Computed values

r²SCAN gives Zr$_{5}$Ge$_{3}$P (P6$_{3}$/mcm, no. 193) an ε$_{2}$ at 0.5 eV excluding the intraband (Drude) term of 36, an ε$_{2}$ at 0.75 eV excluding the intraband (Drude) term of 30, an ε$_{2}$ at 1 eV excluding the intraband (Drude) term of 31, an ε$_{2}$ at 1.25 eV excluding the intraband (Drude) term of 25, an ε$_{2}$ at 1.5 eV excluding the intraband (Drude) term of 22 and an ε$_{2}$ at 2 eV excluding the intraband (Drude) term of 22.
r²SCAN gives Zn$_{4}$LaBa$_{3}$ (P4/mmm, no. 123) an ε$_{2}$ at 3 eV excluding the intraband (Drude) term of 5.1 and an ε$_{2}$ at 5 eV excluding the intraband (Drude) term of 3.4.
r2SCAN+rVV10 gives Bi$_{2}$Sc$_{2}$Ca$_{2}$S (I4/mmm, no. 139) an ε$_{2}$ at 3 eV excluding the intraband (Drude) term of 12 and an ε$_{2}$ at 5 eV excluding the intraband (Drude) term of 7.5.
r2SCAN+rVV10 gives CaSr$_{3}$Sb$_{2}$ (Immm, no. 71) an ε$_{2}$ at 0.5 eV excluding the intraband (Drude) term of 3.8, an ε$_{2}$ at 0.75 eV excluding the intraband (Drude) term of 3.2, an ε$_{2}$ at 1 eV excluding the intraband (Drude) term of 3.2, an ε$_{2}$ at 1.25 eV excluding the intraband (Drude) term of 4.1, an ε$_{2}$ at 1.5 eV excluding the intraband (Drude) term of 4.8 and an ε$_{2}$ at 2 eV excluding the intraband (Drude) term of 3.5.
r²SCAN predicts that Rh$_{3}$Sc$_{3}$GeAs$_{2}$ (P-62m, no. 189) has an ε$_{2}$ at 3 eV excluding the intraband (Drude) term of 18 and an ε$_{2}$ at 5 eV excluding the intraband (Drude) term of 9.2.
r²SCAN predicts that SrCuGa2 (Cmcm) has an ε$_{2}$ at 3 eV excluding the intraband (Drude) term of 14 and an ε$_{2}$ at 5 eV excluding the intraband (Drude) term of 5.0.
r²SCAN gives Ta$_{3}$Ti$_{3}$Ge$_{4}$ (Amm2, no. 38) an ε$_{2}$ at 3 eV excluding the intraband (Drude) term of 15 and an ε$_{2}$ at 5 eV excluding the intraband (Drude) term of 11.
r²SCAN predicts that AuAg$_{2}$Sr$_{2}$ (C2/m, no. 12) has an ε$_{2}$ at 0.5 eV excluding the intraband (Drude) term of 61, an ε$_{2}$ at 0.75 eV excluding the intraband (Drude) term of 39, an ε$_{2}$ at 1 eV excluding the intraband (Drude) term of 28, an ε$_{2}$ at 1.25 eV excluding the intraband (Drude) term of 20, an ε$_{2}$ at 1.5 eV excluding the intraband (Drude) term of 14 and an ε$_{2}$ at 2 eV excluding the intraband (Drude) term of 11.
r²SCAN predicts that IrSnO$_{4}$ (Cmmm, no. 65) has an ε$_{2}$ at 0.5 eV excluding the intraband (Drude) term of 13, an ε$_{2}$ at 0.75 eV excluding the intraband (Drude) term of 8.6, an ε$_{2}$ at 1 eV excluding the intraband (Drude) term of 3.2, an ε$_{2}$ at 1.25 eV excluding the intraband (Drude) term of 1.6, an ε$_{2}$ at 1.5 eV excluding the intraband (Drude) term of 0.85 and an ε$_{2}$ at 2 eV excluding the intraband (Drude) term of 0.28.
r²SCAN gives Y2BC2 (I4/mmm) an ε$_{2}$ at 0.5 eV excluding the intraband (Drude) term of 7.2, an ε$_{2}$ at 0.75 eV excluding the intraband (Drude) term of 7.8, an ε$_{2}$ at 1 eV excluding the intraband (Drude) term of 8.4, an ε$_{2}$ at 1.25 eV excluding the intraband (Drude) term of 9.0, an ε$_{2}$ at 1.5 eV excluding the intraband (Drude) term of 8.7 and an ε$_{2}$ at 2 eV excluding the intraband (Drude) term of 8.4.
r²SCAN predicts that CuPd$_{2}$P (Pnma, no. 62) has an ε$_{2}$ at 3 eV excluding the intraband (Drude) term of 12 and an ε$_{2}$ at 5 eV excluding the intraband (Drude) term of 6.7.
r²SCAN predicts that Zn$_{3}$Ni$_{4}$Mg (P4/mmm, no. 123) has an ε$_{2}$ at 0.5 eV excluding the intraband (Drude) term of 47, an ε$_{2}$ at 0.75 eV excluding the intraband (Drude) term of 29, an ε$_{2}$ at 1 eV excluding the intraband (Drude) term of 26, an ε$_{2}$ at 1.25 eV excluding the intraband (Drude) term of 24, an ε$_{2}$ at 1.5 eV excluding the intraband (Drude) term of 21 and an ε$_{2}$ at 2 eV excluding the intraband (Drude) term of 13.
r²SCAN gives Sn$_{5}$Al$_{2}$Ba$_{2}$ (P4/mmm, no. 123) an ε$_{2}$ at 3 eV excluding the intraband (Drude) term of 11 and an ε$_{2}$ at 5 eV excluding the intraband (Drude) term of 4.2.
r²SCAN gives Mg2In5 (C2/c) an ε$_{2}$ at 0.5 eV excluding the intraband (Drude) term of 247, an ε$_{2}$ at 0.75 eV excluding the intraband (Drude) term of 136, an ε$_{2}$ at 1 eV excluding the intraband (Drude) term of 81, an ε$_{2}$ at 1.25 eV excluding the intraband (Drude) term of 46, an ε$_{2}$ at 1.5 eV excluding the intraband (Drude) term of 28 and an ε$_{2}$ at 2 eV excluding the intraband (Drude) term of 12.
r²SCAN predicts that VNi$_{3}$Te$_{4}$ (P-43m, no. 215) has an ε$_{2}$ at 3 eV excluding the intraband (Drude) term of 9.6 and an ε$_{2}$ at 5 eV excluding the intraband (Drude) term of 8.1.
r²SCAN gives Al$_{2}$IrNiCo$_{2}$Fe$_{2}$ (P-4m2, no. 115) an ε$_{2}$ at 3 eV excluding the intraband (Drude) term of 14 and an ε$_{2}$ at 5 eV excluding the intraband (Drude) term of 6.5.
r²SCAN gives Y$_{6}$PS$_{5}$ (C2/m, no. 12) an ε$_{2}$ at 3 eV excluding the intraband (Drude) term of 1.2 and an ε$_{2}$ at 5 eV excluding the intraband (Drude) term of 4.8.
r²SCAN gives Y$_{8}$SiAs$_{4}$S$_{3}$ (R-3m, no. 166) an ε$_{2}$ at 3 eV excluding the intraband (Drude) term of 8.3 and an ε$_{2}$ at 5 eV excluding the intraband (Drude) term of 8.2.
r²SCAN predicts that FeNb$_{3}$Ta$_{4}$ (P4/mmm, no. 123) has an ε$_{2}$ at 0.5 eV excluding the intraband (Drude) term of 103, an ε$_{2}$ at 0.75 eV excluding the intraband (Drude) term of 50, an ε$_{2}$ at 1 eV excluding the intraband (Drude) term of 34, an ε$_{2}$ at 1.25 eV excluding the intraband (Drude) term of 29, an ε$_{2}$ at 1.5 eV excluding the intraband (Drude) term of 24 and an ε$_{2}$ at 2 eV excluding the intraband (Drude) term of 18.
r²SCAN gives Rh$_{4}$MgSc$_{5}$ (P4/mmm, no. 123) an ε$_{2}$ at 3 eV excluding the intraband (Drude) term of 7.2 and an ε$_{2}$ at 5 eV excluding the intraband (Drude) term of 11.
r²SCAN gives RuMgSi (I4mm, no. 107) an ε$_{2}$ at 3 eV excluding the intraband (Drude) term of 19 and an ε$_{2}$ at 5 eV excluding the intraband (Drude) term of 13.
r2SCAN+rVV10 gives Ag$_{2}$SrSb$_{2}$ (P4/nmm, no. 129) an ε$_{2}$ at 3 eV excluding the intraband (Drude) term of 16 and an ε$_{2}$ at 5 eV excluding the intraband (Drude) term of 6.0.
r²SCAN predicts that Hf2AuC (R-3m) has an ε$_{2}$ at 3 eV excluding the intraband (Drude) term of 8.1 and an ε$_{2}$ at 5 eV excluding the intraband (Drude) term of 6.9.
r²SCAN predicts that YCu2Sn2 (P21/m) has an ε$_{2}$ at 0.5 eV excluding the intraband (Drude) term of 60, an ε$_{2}$ at 0.75 eV excluding the intraband (Drude) term of 41, an ε$_{2}$ at 1 eV excluding the intraband (Drude) term of 25, an ε$_{2}$ at 1.25 eV excluding the intraband (Drude) term of 20, an ε$_{2}$ at 1.5 eV excluding the intraband (Drude) term of 20 and an ε$_{2}$ at 2 eV excluding the intraband (Drude) term of 22.
r²SCAN gives Y$_{3}$Si$_{2}$ (P4/mbm, no. 127) an ε$_{2}$ at 0.5 eV excluding the intraband (Drude) term of 25, an ε$_{2}$ at 0.75 eV excluding the intraband (Drude) term of 23, an ε$_{2}$ at 1 eV excluding the intraband (Drude) term of 25, an ε$_{2}$ at 1.25 eV excluding the intraband (Drude) term of 21, an ε$_{2}$ at 1.5 eV excluding the intraband (Drude) term of 17 and an ε$_{2}$ at 2 eV excluding the intraband (Drude) term of 16.
r2SCAN+rVV10 gives GaY$_{4}$I$_{5}$ (C2/m, no. 12) an ε$_{2}$ at 0.5 eV excluding the intraband (Drude) term of 1.7, an ε$_{2}$ at 0.75 eV excluding the intraband (Drude) term of 0.87, an ε$_{2}$ at 1 eV excluding the intraband (Drude) term of 1.4, an ε$_{2}$ at 1.25 eV excluding the intraband (Drude) term of 4.3, an ε$_{2}$ at 1.5 eV excluding the intraband (Drude) term of 7.2 and an ε$_{2}$ at 2 eV excluding the intraband (Drude) term of 6.1.
r²SCAN predicts that Ni$_{4}$YbP$_{2}$ (P4$_{2}$/mnm, no. 136) has an ε$_{2}$ at 3 eV excluding the intraband (Drude) term of 8.0 and an ε$_{2}$ at 5 eV excluding the intraband (Drude) term of 6.3.
r²SCAN predicts that ZrTi2C2 (R-3m) has an ε$_{2}$ at 0.5 eV excluding the intraband (Drude) term of 31, an ε$_{2}$ at 0.75 eV excluding the intraband (Drude) term of 42, an ε$_{2}$ at 1 eV excluding the intraband (Drude) term of 20, an ε$_{2}$ at 1.25 eV excluding the intraband (Drude) term of 19, an ε$_{2}$ at 1.5 eV excluding the intraband (Drude) term of 20 and an ε$_{2}$ at 2 eV excluding the intraband (Drude) term of 15.
r²SCAN predicts that BiReO4 (Cmcm) has an ε$_{2}$ at 0.5 eV excluding the intraband (Drude) term of 1.4, an ε$_{2}$ at 0.75 eV excluding the intraband (Drude) term of 3.1, an ε$_{2}$ at 1 eV excluding the intraband (Drude) term of 7.2, an ε$_{2}$ at 1.25 eV excluding the intraband (Drude) term of 11, an ε$_{2}$ at 1.5 eV excluding the intraband (Drude) term of 13 and an ε$_{2}$ at 2 eV excluding the intraband (Drude) term of 5.3.
r²SCAN predicts that Pu3Al (Pm-3m) has an ε$_{2}$ at 0.5 eV excluding the intraband (Drude) term of 36, an ε$_{2}$ at 0.75 eV excluding the intraband (Drude) term of 46, an ε$_{2}$ at 1 eV excluding the intraband (Drude) term of 47, an ε$_{2}$ at 1.25 eV excluding the intraband (Drude) term of 35, an ε$_{2}$ at 1.5 eV excluding the intraband (Drude) term of 36 and an ε$_{2}$ at 2 eV excluding the intraband (Drude) term of 26.
r²SCAN gives CaY2Ag3In3 (Amm2) an ε$_{2}$ at 3 eV excluding the intraband (Drude) term of 14 and an ε$_{2}$ at 5 eV excluding the intraband (Drude) term of 4.1.
r²SCAN predicts that CuPd$_{3}$Sb (P2$_{1}$/m, no. 11) has an ε$_{2}$ at 0.5 eV excluding the intraband (Drude) term of 89, an ε$_{2}$ at 0.75 eV excluding the intraband (Drude) term of 56, an ε$_{2}$ at 1 eV excluding the intraband (Drude) term of 34, an ε$_{2}$ at 1.25 eV excluding the intraband (Drude) term of 28, an ε$_{2}$ at 1.5 eV excluding the intraband (Drude) term of 24 and an ε$_{2}$ at 2 eV excluding the intraband (Drude) term of 17.